Relaxed structures from a DFT study of these cases:
- Cu on Ga's site with added H near the interface of amorphous SiO2 on amorphous InGaZnO4
- Cu on Ga's site near the interface of amorphous SiO2 on amorphous InGaZnO4

They can include metastable forms and reference structures, such as a clean host or a free molecule. Learned potentials proposed many of the starting structures, and made any amorphous part.

A periodic cell (CuGa19In20O150Si35Zn20, charge -2), relaxed in r2SCAN:
245
Lattice="11 0 0 0 11 0 0 0 26.3236" pbc="T T T"
O 7.652 9.925 0.138
Si 9.344 10.003 0.102
O 6.761 1.85 0.336
O 9.8 0.486 0.357
O 4.671 3.719 0.53
O 1.552 7.456 0.519
Zn 8.888 2.082 0.595
Zn 0.485 5.73 0.627
Ga 6.324 0.128 0.713
O 2.2 2.492 0.711
O 2.184 10.461 0.784
In 5.424 5.756 0.941
O 9.579 5.979 0.988
O 6.684 7.412 1.153
O 10.002 8.98 1.196
Zn 2.985 3.851 2.019
In 8.675 7.486 1.962
Ga 0.926 8.613 1.979
In 1.955 0.972 2.201
O 9.056 3.157 2.155
O 1.079 4.687 2.215
O 6.122 10.708 2.456
O 4.316 5.331 2.666
Zn 4.699 9.3 2.744
O 2.728 8.379 2.829
Ga 10.69 3.555 2.868
O 6.021 2.757 3.067
O 10.947 7.393 3.12
O 0.798 10.187 3.111
O 0.447 1.938 3.274
O 3.58 10.858 3.281
O 3.152 2.472 3.442
Zn 7.909 2.411 3.499
Ga 5.596 4.412 3.747
O 8.193 8.468 3.702
Zn 3.681 6.916 3.75
O 7.052 5.526 3.915
Zn 7.444 10.207 3.875
In 5.093 1.138 3.987
Zn 0.764 5.83 4.048
Ga 2.31 9.801 4.148
O 8.637 0.699 4.212
O 5.181 8.1 4.223
O 10.332 4.452 4.476
In 10.714 0.513 4.645
Zn 6.85 7.306 4.883
In 9.962 8.099 4.867
O 2.475 6.061 4.973
Ga 2.63 2.168 5.21
O 6.142 10.756 5.223
O 1.848 0.49 5.354
O 7.358 2.914 5.411
O 4.818 4.465 5.409
In 8.292 4.834 5.547
O 2.793 8.929 5.66
O 10.77 9.732 5.755
O 4.349 1.845 5.895
O 8.577 6.89 5.872
Zn 5.028 9.247 5.979
O 0.26 6.861 6.066
O 1.918 3.54 6.247
Zn 10.931 3.577 6.242
O 10.232 1.753 6.308
Ga 3.269 4.911 6.337
In 8.054 1.115 6.368
Ga 1.994 7.437 6.466
Ga 5.699 3.317 6.652
O 6.174 7.856 6.959
O 9.609 4.659 7.217
In 2.057 10.409 7.238
O 8.303 10.271 7.273
O 6.841 4.63 7.374
O 3.268 6.401 7.443
O 6.221 1.647 7.547
Ga 10.097 6.481 7.531
O 4.244 10.094 7.601
Ga 4.529 0.907 7.697
Zn 10.179 9.65 7.652
O 4.072 3.838 7.883
Ga 7.566 8.675 7.876
O 1.516 8.509 7.991
O 2.755 1.276 8.089
Zn 5.2 6.774 8.297
O 9.281 7.988 8.262
Zn 10.474 1.596 8.364
O 8.568 2.071 8.414
Ga 2.448 3.005 8.543
O 0.403 10.898 8.476
Ga 8.036 3.915 8.613
O 0.459 6.016 8.762
O 0.621 3.165 8.889
Ga 6.885 1.375 9.35
In 2.123 7.109 9.456
O 6.877 9.141 9.544
O 5.036 0.754 9.646
O 4.144 7.82 9.601
Ga 10.737 4.61 9.727
O 6.657 3.194 9.831
Zn 4.929 4.143 9.794
O 8.948 4.929 9.8
In 4.813 9.693 9.882
O 5.849 5.89 10.121
Zn 0.992 10.004 10.212
O 3.215 3.159 10.294
O 3.103 5.783 10.739
Cu 7.652 6.349 10.804
O 7.605 0.647 10.872
In 8.444 9.622 10.884
O 2.905 10.338 10.906
O 10.293 10.624 10.858
O 1.296 8.244 11.11
In 3.397 1.326 11.242
Ga 4.625 6.737 11.284
O 9.591 2.634 11.426
Zn 2.14 4.296 11.532
O 0.313 5.034 11.452
O 9.027 7.54 11.461
In 7.502 2.644 11.768
Ga 10.554 1.151 11.892
O 1.302 1.795 11.976
O 5.402 2.217 12.15
O 4.763 8.534 12.069
In 0.054 7.026 12.298
Zn 9.838 4.182 12.593
O 7.587 4.544 12.598
In 2.687 9.008 12.759
O 7.521 9.539 12.784
O 4.562 5.801 13.084
Zn 8.435 7.842 13.338
O 9.931 0.189 13.434
O 3.472 1.151 13.408
O 2.142 6.956 13.393
O 2.436 4.267 13.472
Ga 5.766 9.225 13.547
Zn 7.884 0.247 13.619
Si 5.043 1.56 13.617
O 9.914 5.802 13.727
O 10.286 8.485 13.67
O 5.877 0.159 13.782
O 1.323 10.166 13.783
Si 3.092 5.717 13.869
O 8.107 2.104 14.048
In 1.734 2.284 14.016
In 6.075 4.433 13.974
O 10.678 2.909 14.055
Si 10.777 9.954 14.126
O 6.765 7.812 14.425
O 4.085 9.201 14.565
O 5.269 2.7 14.707
Si 9.356 2.626 14.955
Si 9.641 5.55 15.303
O 3.383 5.745 15.476
O 8.951 4.098 15.556
O 6.276 5.49 15.671
O 10.324 10.088 15.702
O 8.636 6.708 15.842
Si 7.008 6.886 15.753
O 1.982 2.195 16.012
O 0.039 5.627 16.114
Si 3.987 9.768 16.091
O 9.691 1.623 16.195
O 5.334 10.616 16.359
O 2.699 10.675 16.422
O 7.869 10.806 16.542
Si 9.472 0.079 16.635
O 4.428 3.827 17.021
Si 3.592 5.188 16.977
Si 2.415 1.133 17.105
O 6.504 7.681 17.064
O 4.022 8.581 17.19
Si 6.483 0.225 17.28
O 6.295 1.831 17.386
O 2.11 4.954 17.626
Si 0.595 5.508 17.609
Si 4.955 2.601 17.898
Si 5.122 7.633 17.898
O 3.75 1.528 17.965
O 4.405 6.196 17.965
O 1.269 0.994 18.245
O 9.923 10.816 18.164
O 0.597 7.004 18.258
O 10.605 4.571 18.5
O 6.409 10.62 18.793
Si 10.912 0.742 19.042
O 10.059 2.094 19.315
O 5.357 3.151 19.38
O 5.613 8.153 19.369
O 2.605 8.14 19.635
Si 1.165 7.394 19.703
Si 10.347 3.604 19.764
Si 5.816 9.669 19.945
O 3.123 3.992 20.448
O 4.306 10.036 20.437
O 0.264 0.038 20.45
O 0.153 8.399 20.473
O 1.364 6.043 20.56
O 0.659 3.534 20.695
Si 4.711 3.867 20.651
O 9.126 4.149 20.706
O 5.234 5.391 20.852
Si 3.315 8.853 20.914
Si 1.785 4.589 21.094
Si 0.576 9.725 21.318
O 6.72 9.775 21.275
O 2.135 9.576 21.748
O 4.039 7.681 21.79
O 5.013 3.006 21.986
Si 5.007 6.418 22.079
Si 8.844 3.941 22.286
O 6.487 6.938 22.416
O 7.583 2.967 22.506
O 1.93 4.74 22.689
O 10.777 9.816 22.695
O 8.898 7.995 22.834
Si 6.731 10.332 22.815
O 6.064 0.808 22.896
Si 6.133 2.41 22.981
O 10.187 3.407 23.003
O 8.526 5.366 23.048
Si 7.848 6.848 23.238
O 8.306 10.556 23.168
O 4.387 5.555 23.33
Si 9.421 9.424 23.43
O 6.057 9.309 23.84
Si 2.934 5.058 23.901
O 5.81 2.909 24.484
Si 10.604 3.406 24.579
O 2.383 6.343 24.727
O 0.78 2.322 24.801
O 2.991 3.684 24.764
O 7.581 6.894 24.84
O 9.731 9.314 24.999
O 3.048 0.919 25.081
O 2.862 9.066 25.075
O 10.941 4.894 25.174
O 9.171 3.125 25.322
Si 2.289 2.35 25.423
In 8.733 5.226 25.64
Si 2.766 7.565 25.73
In 6.193 8.425 25.669
Si 3.208 10.473 25.87
Si 5.982 3.185 26.073
O 4.316 7.255 26.214
O 6.914 4.518 26.315
O 4.815 10.286 26.309

A periodic cell (CuGa19In20O150Si35Zn20, charge +3, net moment 1 μB), relaxed in r2SCAN:
245
Lattice="11 0 0 0 11 0 0 0 26.3236" pbc="T T T"
Si 9.312 10.112 0.086
O 7.621 9.986 0.157
O 4.663 10.267 0.292
O 6.715 1.906 0.413
O 1.565 7.461 0.548
O 9.73 0.569 0.553
O 4.654 3.775 0.609
Zn 0.474 5.782 0.578
Ga 6.284 0.168 0.729
Zn 8.811 2.178 0.671
O 2.15 2.517 0.759
O 1.974 10.398 0.828
In 5.446 5.811 0.932
O 9.566 5.992 1.034
O 10.013 9.05 1.134
O 6.7 7.476 1.181
In 8.694 7.582 1.936
Ga 0.925 8.792 1.853
Zn 3.038 3.897 1.963
In 1.833 1.032 2.194
O 1.085 4.762 2.229
O 9.067 3.216 2.272
Zn 4.571 9.477 2.517
O 6.099 10.869 2.517
O 4.347 5.464 2.701
O 2.685 8.513 2.825
Ga 10.711 3.668 2.923
O 10.939 7.544 3.096
O 6.057 2.921 3.215
O 0.711 10.303 3.184
O 3.486 10.996 3.265
O 0.493 2.087 3.432
O 3.199 2.606 3.466
Zn 7.887 2.524 3.591
Zn 3.681 7.061 3.681
O 8.204 8.592 3.724
Ga 5.591 4.587 3.809
In 5.019 1.272 3.943
Zn 0.83 5.984 3.863
Zn 7.386 10.318 3.898
O 7.062 5.706 3.982
Ga 2.264 9.89 4.137
O 5.139 8.333 4.152
O 8.549 0.839 4.342
O 10.364 4.616 4.546
In 10.674 0.633 4.712
Zn 6.828 7.49 4.814
In 10.008 8.238 4.84
O 2.44 6.227 4.931
Ga 2.589 2.276 5.169
O 6.081 10.905 5.257
O 1.821 0.618 5.427
O 4.817 4.667 5.479
In 8.415 5.039 5.463
O 7.343 3.204 5.639
O 2.763 9.072 5.694
O 10.737 9.86 5.833
O 4.318 1.972 5.94
Zn 4.947 9.353 5.883
O 8.643 7.069 6.004
Ga 3.175 5.03 6.243
O 0.248 7.049 6.162
O 1.904 3.621 6.281
Zn 10.906 3.731 6.321
O 10.158 1.921 6.352
In 7.992 1.313 6.452
Ga 1.972 7.58 6.477
Ga 5.65 3.521 6.737
O 6.17 7.969 6.793
O 8.225 10.429 7.281
In 2.051 10.541 7.253
O 9.469 4.809 7.357
O 3.198 6.479 7.4
Ga 4.589 0.987 7.619
Ga 10.04 6.687 7.559
O 4.327 10.174 7.566
O 6.194 1.859 7.688
O 6.575 4.927 7.711
Zn 10.076 9.881 7.675
Ga 7.524 8.791 7.758
O 4.04 3.98 7.924
Zn 5.329 6.609 8.001
O 1.645 8.654 8.158
O 2.863 1.289 8.3
Zn 10.453 1.727 8.348
O 9.227 8.176 8.427
O 0.393 0.05 8.469
O 8.542 2.207 8.534
Ga 2.481 3.087 8.492
Ga 7.975 4.051 8.632
O 0.643 3.282 8.774
O 0.392 6.183 8.813
In 2.295 7.015 9.388
Ga 6.882 1.471 9.53
O 4.43 7.603 9.468
O 6.899 9.129 9.482
Ga 10.803 4.683 9.684
O 5.169 0.661 9.8
Zn 4.941 4.238 9.822
In 4.843 9.579 9.767
O 6.681 3.283 10.011
O 8.966 4.873 9.983
Zn 0.999 9.666 9.961
O 3.257 3.076 10.285
O 3.367 5.636 10.575
O 6.129 5.849 10.578
In 8.57 9.118 10.688
O 2.889 10.093 10.694
O 10.278 10.267 10.679
In 3.165 1.111 10.832
O 7.835 0.867 11.063
O 1.397 8.041 11.106
Cu 7.867 5.905 11.168
O 0.585 4.936 11.331
Ga 4.699 6.723 11.335
O 9.908 2.586 11.422
Ga 10.511 0.835 11.64
Zn 2.462 4.258 11.569
O 9.109 7.223 11.597
O 1.262 1.409 11.846
In 7.874 2.911 11.838
O 4.746 8.485 12.018
In 0.211 6.851 12.361
O 5.734 2.6 12.499
O 7.549 9.331 12.558
Zn 10.913 3.777 12.717
O 7.568 4.808 12.665
In 2.695 8.958 12.726
O 3.631 1.022 12.953
Zn 7.914 0.211 13.08
O 4.452 5.75 13.088
O 9.905 0.013 13.242
Si 5.101 1.417 13.478
O 2.295 4.251 13.461
O 2.134 6.959 13.463
Zn 8.513 7.862 13.519
Ga 5.766 9.153 13.491
O 5.986 0.075 13.552
O 10.301 5.431 13.636
O 10.398 8.381 13.611
O 8.213 2.054 13.846
O 1.313 10.224 13.803
In 1.738 1.439 13.93
In 5.869 4.375 13.867
Si 2.999 5.653 13.937
O 10.865 2.527 14.139
Si 10.74 9.879 14.094
O 6.701 7.803 14.422
O 4.069 9.244 14.47
O 5.143 2.52 14.688
Si 9.402 2.461 14.896
Si 9.768 5.381 15.167
O 8.672 6.601 15.344
O 9.044 3.959 15.411
O 6.334 5.332 15.534
O 3.393 5.646 15.499
Si 7.038 6.744 15.645
O 10.216 10.004 15.615
O 2.362 1.887 15.765
Si 4.046 9.657 16.074
O 9.582 1.486 16.153
O 0.01 5.57 16.153
O 5.317 10.639 16.241
O 2.709 10.425 16.548
O 7.815 10.668 16.611
Si 9.401 10.953 16.651
O 4.395 3.702 16.984
Si 3.578 5.089 17.02
O 4.277 8.395 17.029
Si 2.493 0.968 17.078
O 6.701 7.37 17.083
Si 6.429 0.168 17.288
O 6.269 1.781 17.382
O 2.09 4.893 17.639
Si 0.559 5.426 17.662
Si 4.93 2.525 17.947
Si 5.28 7.457 17.887
O 1.181 1.081 18
O 3.753 1.41 18.005
O 4.473 6.064 17.962
O 9.97 10.717 18.129
O 0.513 6.917 18.293
O 10.596 4.441 18.51
O 6.277 10.558 18.775
Si 10.954 0.699 18.967
O 10.057 1.994 19.332
O 5.694 8.061 19.334
O 5.291 3.123 19.404
O 2.526 7.987 19.657
Si 10.345 3.503 19.806
Si 1.046 7.325 19.752
Si 5.744 9.583 19.942
O 0.498 10.989 20.297
O 3.108 4.143 20.44
O 4.208 9.889 20.36
O 0.062 8.393 20.464
O 0.669 3.439 20.728
Si 4.677 3.886 20.675
O 9.117 4.064 20.728
O 1.153 5.99 20.652
O 5.334 5.353 20.907
Si 3.244 8.723 20.918
Si 1.727 4.569 21.136
Si 0.57 9.713 21.273
O 6.593 9.749 21.302
O 4.026 7.595 21.792
O 2.083 9.431 21.791
O 4.901 3.014 22.019
Si 5.033 6.38 22.118
Si 8.796 3.939 22.305
O 6.474 6.983 22.505
O 7.487 3.04 22.567
O 10.683 9.981 22.575
O 1.917 4.683 22.735
Si 6.622 10.363 22.819
O 5.971 0.841 22.883
O 8.911 8.059 22.876
Si 6.043 2.437 22.998
O 10.115 3.371 23.054
O 8.549 5.399 23.052
Si 7.882 6.884 23.242
O 8.195 10.596 23.155
O 4.396 5.519 23.371
Si 9.384 9.541 23.379
Si 2.942 5.018 23.919
O 5.933 9.415 23.924
O 5.723 2.888 24.532
Si 10.573 3.396 24.603
O 2.982 3.656 24.821
O 2.388 6.293 24.78
O 0.742 2.313 24.854
O 7.633 6.94 24.864
O 9.744 9.553 24.958
O 2.839 9.058 25.126
O 2.996 0.887 25.211
O 10.904 4.903 25.185
O 9.162 3.151 25.413
Si 2.251 2.344 25.458
In 8.722 5.267 25.638
In 6.222 8.419 25.645
Si 2.772 7.539 25.738
Si 3.104 10.435 25.966
Si 5.935 3.22 26.091
O 4.331 7.28 26.231
O 6.889 4.547 26.312

A periodic cell (CuGa19In20O150Si35Zn20, charge +4), relaxed in r2SCAN:
245
Lattice="11 0 0 0 11 0 0 0 26.3236" pbc="T T T"
Si 9.306 10.097 0.102
O 7.62 9.968 0.165
O 4.709 10.247 0.182
O 6.73 1.891 0.424
O 1.56 7.459 0.522
O 9.731 0.555 0.563
O 4.661 3.749 0.602
Zn 0.461 5.784 0.569
Ga 6.279 0.154 0.723
Zn 8.818 2.166 0.653
O 2.174 2.492 0.746
O 2.034 10.378 0.824
In 5.416 5.796 0.906
O 9.544 6 0.994
O 10.004 9.036 1.15
O 6.624 7.489 1.175
Ga 0.945 8.759 1.842
In 8.622 7.574 1.865
Zn 3.029 3.871 1.958
In 1.885 1.002 2.188
O 9.053 3.224 2.243
O 1.081 4.736 2.193
O 6.077 10.816 2.505
Zn 4.619 9.402 2.583
O 4.314 5.426 2.678
O 2.757 8.468 2.817
Ga 10.718 3.629 2.877
O 0.008 7.505 3.068
O 6.028 2.87 3.188
O 0.742 10.247 3.167
O 3.516 10.947 3.304
O 0.471 2.032 3.354
Zn 7.868 2.502 3.543
O 3.168 2.557 3.464
Zn 3.701 7.008 3.718
O 8.192 8.578 3.657
Ga 5.562 4.542 3.775
Zn 0.853 5.933 3.843
Zn 7.422 10.309 3.841
O 7.024 5.662 3.925
In 5.031 1.229 3.981
Ga 2.281 9.832 4.125
O 5.175 8.256 4.226
O 8.568 0.835 4.283
O 10.394 4.557 4.511
In 10.674 0.612 4.663
Zn 6.872 7.455 4.834
In 10.011 8.2 4.758
O 2.435 6.181 4.95
Ga 2.579 2.228 5.183
O 6.191 10.914 5.274
O 1.768 0.584 5.431
O 4.787 4.598 5.449
In 8.426 4.967 5.36
O 7.333 3.161 5.589
O 2.703 9.042 5.702
O 8.6 6.998 5.811
O 10.526 9.869 5.786
O 4.285 1.896 5.944
Zn 5.033 9.357 5.918
O 0.225 7.054 6.126
O 10.131 1.875 6.336
O 1.887 3.577 6.298
Zn 10.89 3.69 6.307
Ga 3.175 4.987 6.269
In 7.935 1.226 6.383
Ga 1.961 7.534 6.472
Ga 5.65 3.498 6.715
O 6.233 7.973 6.863
O 9.465 4.818 7.273
In 2.049 10.506 7.256
O 3.207 6.465 7.403
Ga 10.064 6.643 7.534
O 6.173 1.847 7.626
Zn 10.015 9.857 7.643
O 4.301 10.135 7.567
O 8.123 10.533 7.611
Ga 4.56 0.957 7.681
O 6.551 4.921 7.668
O 4.018 3.949 7.907
Ga 7.521 8.788 7.913
Zn 5.336 6.575 7.99
O 1.631 8.634 8.181
O 2.805 1.264 8.295
Zn 10.41 1.697 8.326
O 9.243 8.131 8.28
O 0.339 0.005 8.462
O 8.546 2.266 8.464
Ga 2.437 3.064 8.466
Ga 7.966 4.089 8.602
O 0.6 3.249 8.789
O 0.44 6.128 8.753
Ga 6.895 1.452 9.398
In 2.301 6.989 9.397
O 4.457 7.542 9.491
O 5.131 0.65 9.694
Ga 10.77 4.685 9.668
O 6.882 8.992 9.651
Zn 4.925 4.164 9.84
In 4.805 9.549 9.762
O 6.695 3.256 9.943
O 8.944 4.998 9.881
Zn 0.944 9.641 9.951
O 3.243 3.076 10.258
O 3.341 5.63 10.632
O 6.111 5.746 10.608
O 2.868 10.097 10.69
In 3.17 1.114 10.847
O 10.331 10.366 10.784
O 7.735 0.76 10.909
In 8.369 9.717 10.867
O 1.37 8.048 11.09
O 0.535 4.962 11.33
Cu 7.78 5.938 11.252
O 9.809 2.595 11.417
Ga 4.7 6.68 11.399
Zn 2.359 4.225 11.53
Ga 10.588 0.939 11.767
In 7.779 2.786 11.801
O 9.033 7.11 11.771
O 1.297 1.614 11.874
O 4.749 8.474 12.033
O 5.761 2.56 12.425
In 0.189 6.881 12.374
O 7.566 4.774 12.647
Zn 10.657 3.85 12.658
In 2.681 8.975 12.733
O 7.599 9.425 12.79
O 3.633 1.052 12.945
O 4.495 5.697 13.117
O 9.885 0.066 13.307
O 2.159 6.885 13.408
Si 5.098 1.486 13.5
O 2.376 4.153 13.463
Ga 5.743 9.162 13.528
O 5.964 0.109 13.61
Zn 7.915 0.222 13.627
Zn 8.523 7.856 13.566
O 10.416 8.427 13.625
O 10.303 5.47 13.682
O 1.338 10.27 13.716
In 1.9 1.916 13.917
In 5.864 4.232 13.917
Si 3.035 5.604 13.929
O 8.203 2.128 13.954
O 10.848 2.624 14.12
Si 10.804 9.925 14.096
O 6.635 7.746 14.397
O 4.059 9.239 14.485
O 4.993 2.496 14.748
Si 9.443 2.542 14.962
Si 9.774 5.444 15.215
O 8.652 6.645 15.36
O 9.078 4.02 15.51
O 6.37 5.272 15.532
O 3.375 5.617 15.504
Si 7.002 6.719 15.624
O 10.309 10.052 15.637
O 2.204 2.004 15.887
Si 4.042 9.688 16.076
O 9.672 1.539 16.189
O 0.023 5.679 16.176
O 5.354 10.614 16.246
O 2.721 10.506 16.501
O 7.862 10.747 16.469
Si 9.462 10.998 16.643
O 4.425 3.746 17.048
Si 3.555 5.096 17.039
O 6.637 7.359 17.048
Si 2.473 1.002 17.116
O 4.23 8.442 17.065
Si 6.483 0.179 17.246
O 6.296 1.783 17.38
O 2.068 4.885 17.65
Si 0.563 5.487 17.682
Si 5.242 7.483 17.887
O 3.769 1.438 17.991
Si 4.968 2.535 17.956
O 4.415 6.105 17.974
O 1.206 1.028 18.105
O 9.93 10.753 18.154
O 0.578 6.975 18.313
O 10.561 4.527 18.515
O 6.411 10.528 18.722
Si 10.908 0.726 19.014
O 10.039 2.057 19.302
O 5.717 8.069 19.321
O 5.342 3.099 19.425
O 2.597 8.061 19.654
Si 10.321 3.564 19.794
Si 1.135 7.365 19.767
Si 5.832 9.595 19.904
O 4.309 9.95 20.338
O 0.384 0.038 20.38
O 3.112 4.051 20.412
O 0.147 8.411 20.504
O 1.278 6.016 20.636
O 0.649 3.485 20.701
Si 4.687 3.872 20.674
O 9.103 4.114 20.736
O 5.275 5.372 20.881
Si 3.318 8.806 20.907
Si 1.76 4.558 21.111
Si 0.613 9.743 21.31
O 6.694 9.755 21.258
O 4.067 7.665 21.797
O 2.163 9.558 21.752
O 4.924 3.028 22.032
Si 5.029 6.404 22.101
Si 8.807 3.958 22.314
O 6.496 6.959 22.465
O 7.507 3.053 22.576
O 1.941 4.65 22.711
O 10.771 9.925 22.656
O 6.022 0.837 22.84
Si 6.698 10.372 22.773
O 8.921 8.055 22.883
Si 6.069 2.432 22.994
O 10.133 3.378 23.04
O 8.56 5.403 23.102
O 8.27 10.611 23.125
Si 7.876 6.894 23.251
O 4.392 5.55 23.359
Si 9.422 9.522 23.396
Si 2.946 5.017 23.902
O 6.019 9.399 23.86
O 5.74 2.848 24.535
Si 10.59 3.389 24.589
O 2.356 6.29 24.744
O 0.76 2.313 24.841
O 2.998 3.663 24.817
O 7.6 6.955 24.868
O 9.737 9.531 24.98
O 2.833 9.052 25.087
O 3.005 0.881 25.181
O 10.904 4.897 25.178
Si 2.271 2.339 25.444
O 9.178 3.138 25.398
In 8.71 5.257 25.595
In 6.17 8.436 25.628
Si 2.755 7.533 25.698
Si 3.127 10.426 25.926
Si 5.948 3.2 26.09
O 4.313 7.257 26.179
O 6.889 4.537 26.301

A periodic cell (CuGa19In20O150Si35Zn20, charge +1, net moment 1 μB), relaxed in r2SCAN:
245
Lattice="11 0 0 0 11 0 0 0 26.3236" pbc="T T T"
Si 9.344 10.108 0.089
O 7.647 9.978 0.157
O 4.731 10.284 0.161
O 6.726 1.901 0.405
O 9.768 0.569 0.498
O 1.573 7.467 0.532
Zn 8.838 2.167 0.636
O 4.653 3.76 0.597
Zn 0.471 5.785 0.591
Ga 6.304 0.161 0.733
O 2.163 2.503 0.755
O 2.062 10.41 0.831
In 5.433 5.807 0.945
O 9.567 6.019 1.022
O 10.035 9.041 1.135
O 6.676 7.481 1.168
In 8.675 7.595 1.905
Ga 0.945 8.758 1.877
Zn 3.03 3.885 1.982
In 1.894 1.012 2.214
O 9.075 3.237 2.222
O 1.095 4.746 2.212
O 6.099 10.821 2.507
Zn 4.639 9.414 2.643
O 4.333 5.424 2.697
O 2.727 8.478 2.827
Ga 10.72 3.632 2.886
O 10.981 7.512 3.087
O 6.047 2.867 3.192
O 0.748 10.27 3.17
O 3.528 10.957 3.317
O 0.501 2.052 3.39
Zn 7.896 2.488 3.512
O 3.195 2.565 3.47
Zn 3.7 7.023 3.729
O 8.201 8.571 3.687
Ga 5.585 4.532 3.799
O 7.045 5.655 3.928
Zn 0.836 5.943 3.884
Zn 7.432 10.312 3.875
In 5.053 1.234 4.008
Ga 2.281 9.849 4.143
O 5.163 8.265 4.213
O 8.588 0.837 4.28
O 10.394 4.564 4.516
In 10.675 0.625 4.693
Zn 6.86 7.442 4.836
In 10.002 8.199 4.806
O 2.448 6.175 4.944
Ga 2.589 2.237 5.185
O 6.184 10.929 5.294
O 1.794 0.59 5.435
In 8.431 4.964 5.376
O 4.806 4.608 5.468
O 7.321 3.169 5.622
O 2.717 9.043 5.705
O 10.596 9.858 5.802
O 8.635 6.984 5.884
Zn 5.044 9.365 5.928
O 4.294 1.917 5.965
O 0.248 7.023 6.124
O 10.126 1.889 6.335
O 1.892 3.587 6.286
Zn 10.893 3.683 6.326
Ga 3.182 4.991 6.268
In 7.937 1.237 6.393
Ga 1.965 7.546 6.49
Ga 5.66 3.494 6.741
O 6.214 7.963 6.862
O 9.451 4.776 7.292
In 2.068 10.511 7.264
O 3.208 6.458 7.407
Ga 10.034 6.629 7.509
O 8.163 10.492 7.521
O 4.29 10.157 7.594
Ga 4.585 0.969 7.699
O 6.186 1.855 7.682
O 6.542 4.903 7.73
Zn 10.051 9.857 7.671
O 4.014 3.956 7.918
Ga 7.532 8.777 7.862
Zn 5.328 6.599 8.018
O 1.631 8.616 8.162
O 2.836 1.28 8.334
Zn 10.425 1.691 8.326
O 9.245 8.126 8.316
O 0.388 0.017 8.441
O 8.537 2.211 8.524
Ga 2.446 3.08 8.492
Ga 7.982 4.048 8.609
O 0.612 3.256 8.782
O 0.398 6.12 8.757
In 2.264 6.981 9.396
Ga 6.934 1.429 9.511
O 4.414 7.593 9.486
O 6.879 9.005 9.595
Ga 10.767 4.664 9.699
O 5.168 0.654 9.757
Zn 4.936 4.199 9.818
In 4.819 9.572 9.763
O 8.935 4.926 9.933
O 6.679 3.241 10.007
Zn 0.968 9.659 9.951
O 3.24 3.086 10.285
O 3.355 5.638 10.596
O 6.095 5.79 10.576
O 2.881 10.094 10.708
O 10.284 10.315 10.7
In 3.126 1.116 10.806
In 8.454 9.412 10.845
O 7.808 0.763 11.054
O 1.38 8.049 11.098
Cu 7.799 6.031 11.155
O 0.582 4.999 11.316
Ga 4.689 6.73 11.329
O 9.893 2.659 11.382
Ga 10.476 0.919 11.622
Zn 2.422 4.263 11.569
O 9.049 7.296 11.636
O 1.243 1.45 11.832
In 7.888 2.945 11.777
O 4.742 8.491 12.038
In 0.157 6.887 12.332
O 5.759 2.638 12.485
O 7.577 4.884 12.637
Zn 10.876 3.82 12.711
In 2.673 8.962 12.712
O 7.527 9.385 12.723
O 3.612 1.101 12.921
O 4.454 5.78 13.102
O 9.889 0.072 13.238
Zn 7.867 0.306 13.16
Si 5.077 1.48 13.462
O 2.308 4.258 13.47
O 2.119 6.969 13.461
Zn 8.501 7.866 13.549
Ga 5.751 9.173 13.523
O 5.931 0.128 13.595
O 10.275 5.485 13.643
O 10.397 8.427 13.616
O 8.213 2.153 13.84
In 5.896 4.416 13.842
O 1.313 10.266 13.789
In 1.724 1.504 13.907
Si 2.994 5.669 13.93
Si 10.735 9.933 14.067
O 10.874 2.57 14.173
O 6.636 7.787 14.467
O 4.04 9.261 14.483
O 5.109 2.588 14.664
Si 9.409 2.517 14.898
Si 9.762 5.428 15.171
O 8.659 6.637 15.376
O 9.059 4.005 15.45
O 3.38 5.666 15.504
O 6.346 5.309 15.557
O 10.23 10.062 15.603
Si 7.017 6.738 15.664
O 2.393 1.86 15.754
Si 4.027 9.651 16.083
O 9.528 1.528 16.161
O 0.015 5.624 16.151
O 5.301 10.629 16.263
O 2.699 10.407 16.6
O 7.808 10.667 16.598
Si 9.391 10.989 16.63
O 4.381 3.705 16.993
Si 3.569 5.094 17.013
O 4.272 8.382 17.029
Si 2.493 0.967 17.076
O 6.695 7.342 17.121
Si 6.426 0.167 17.28
O 6.261 1.78 17.376
O 2.08 4.892 17.639
Si 0.559 5.449 17.652
Si 4.924 2.525 17.942
Si 5.267 7.45 17.898
O 1.177 1.101 17.998
O 3.747 1.413 18.019
O 4.451 6.061 17.979
O 9.954 10.744 18.114
O 0.533 6.936 18.293
O 10.585 4.473 18.503
O 6.292 10.56 18.773
Si 10.946 0.714 18.953
O 10.054 2.013 19.324
O 5.675 8.068 19.344
O 5.307 3.122 19.398
Si 1.075 7.338 19.748
O 2.546 8.02 19.653
Si 10.341 3.523 19.792
Si 5.76 9.591 19.942
O 0.477 10.993 20.286
O 3.114 4.103 20.433
O 4.232 9.913 20.384
O 0.082 8.391 20.468
O 1.202 6 20.637
O 0.668 3.457 20.706
Si 4.688 3.879 20.67
O 9.116 4.08 20.718
O 5.314 5.36 20.892
Si 3.259 8.746 20.923
Si 1.742 4.566 21.125
Si 0.572 9.722 21.268
O 6.631 9.76 21.285
O 4.024 7.605 21.794
O 2.091 9.461 21.781
O 4.929 3.012 22.012
Si 5.029 6.382 22.114
Si 8.81 3.952 22.302
O 6.477 6.975 22.483
O 7.51 3.035 22.557
O 10.691 9.972 22.574
O 1.927 4.681 22.719
Si 6.651 10.361 22.81
O 5.992 0.838 22.876
O 8.903 8.063 22.865
Si 6.067 2.435 23
O 10.142 3.401 23.034
O 8.548 5.411 23.03
Si 7.875 6.888 23.244
O 8.221 10.606 23.151
O 4.395 5.516 23.359
Si 9.393 9.534 23.387
Si 2.936 5.029 23.917
O 5.971 9.383 23.883
O 5.741 2.889 24.527
Si 10.57 3.421 24.601
O 2.384 6.324 24.739
O 0.738 2.331 24.849
O 2.975 3.672 24.819
O 7.621 6.939 24.859
O 9.756 9.52 24.957
O 2.848 9.069 25.104
O 2.993 0.901 25.172
O 10.915 4.915 25.189
O 9.138 3.164 25.36
Si 2.247 2.35 25.458
In 8.722 5.264 25.656
Si 2.773 7.553 25.722
In 6.202 8.443 25.652
Si 3.146 10.452 25.936
Si 5.943 3.216 26.095
O 4.328 7.269 26.205
O 6.88 4.553 26.31
